With LDA on PBEsol geometries, we obtain for randomly placed Ta atoms on Al sites in RuAl [Pm-3m] (2.8 per 100 lattice sites, or 6% of the Al sites) a density of states at the Fermi level of 0.77 states/(eV atom).